Calculated properties

Calculations on ordered Ba0.5Sr0.5InI3 [R3] with LDA yield a hole mass (harmonic mean over directions) of 0.714 m_e.
Calculations on the (001) facet of ScPtGe [Pnma] (3.7 Å slab) with HSE03 yield a density of states within about 0.2 eV of the Fermi level of 0.546 states/eV per atom.
With MS1, we obtain for S substituting for P in Zr5Pb3P [P63/mcm] (1 in 4) a density of states within about 0.4 eV of the Fermi level of 0.511 states/eV per atom.
Calculations on O_i^0 in Mg3Y3Rh2Zn [P31m] (cell size N_atoms = 27) with HSE06 yield a density of states within about 0.4 eV of the Fermi level of 0.504 states/eV per atom.
With r2SCAN, we obtain for As_Te in KAuTe [P6_3/mmc] (1-in-8 replacement) a lattice constant a of 4.651 Å, a lattice constant c of 9.920 Å, a mean distance from the doped site to its 3 nearest neighbours of 2.479 Å and a change in volume per atom of -1.357 %.
With r2SCAN, we obtain for HfWTi2O8 [C2] a lattice constant a of 5.533 Å, a lattice constant b of 9.811 Å and a lattice constant c of 5.527 Å.
With HSE06, we obtain for Nb_Ca in CaCu2O3 [Pmmn] (1-in-8 replacement) a substitution energy of -1.88 eV.
With r2SCAN, we obtain for PtPd8As2 [P-1] a density of states within about 0.4 eV of the Fermi level of 0.641 states/eV per atom.